DFT results

GeV₂O₄ in #227 by DFT (r2SCAN) -> maximum local magnetic moment 2.07 μ_B, magnetisation μ_0M 0.00 T, lowest energy among non-FM spin configurations, referenced to FM -339 meV per magnetic atom
Mg4HgV3P16O48 in P-1 by r²SCAN+U (remark: the magnetic order is undecided) -> maximum local magnetic moment 2.27 μ_B, magnetisation μ_0M 0.12 T, lowest energy among non-FM spin configurations, referenced to FM 0.0 meV per magnetic atom
Ti₃CuAu₂ in #51 by DFT (r2SCAN) (remark: the magnetic order is undecided) -> maximum local magnetic moment 0.95 μ_B, magnetisation μ_0M 0.00 T, magnitude of the spin polarisation P at the Fermi energy 0.00 %, lowest energy among non-FM spin configurations, referenced to FM -2 meV per magnetic atom
Lu₂Mn₂B₇C in #26 by DFT (r2SCAN) -> maximum local magnetic moment 2.30 μ_B, magnetisation μ_0M 0.00 T, magnitude of the spin polarisation P at the Fermi energy 0.00 %, lowest energy among non-FM spin configurations, referenced to FM -7 meV per magnetic atom
Cr₂VBO₆ in #33 by DFT (r2SCAN) -> maximum local magnetic moment 2.31 μ_B, magnetisation μ_0M 0.00 T, lowest energy among non-FM spin configurations, referenced to FM -38 meV per magnetic atom
BaMn₄FeGe₂Sb in #99 by DFT (r2SCAN) -> maximum local magnetic moment 3.64 μ_B, magnetisation μ_0M 0.00 T, magnitude of the spin polarisation P at the Fermi energy 0.00 %, lowest energy among non-FM spin configurations, referenced to FM -7 meV per magnetic atom
CaNd₃Ru₄O₁₂ in #6 by DFT (r2SCAN) (remark: 4f moments left out) -> maximum local magnetic moment 0.74 μ_B, magnetisation μ_0M 0.24 T, magnitude of the spin polarisation P at the Fermi energy 100 %, lowest energy among non-FM spin configurations, referenced to FM 13 meV per magnetic atom
Mn₆Ge in #11 by DFT (r2SCAN) -> maximum local magnetic moment 3.76 μ_B, magnetisation μ_0M 0.00 T, magnitude of the spin polarisation P at the Fermi energy 0.00 %, lowest energy among non-FM spin configurations, referenced to FM -123 meV per magnetic atom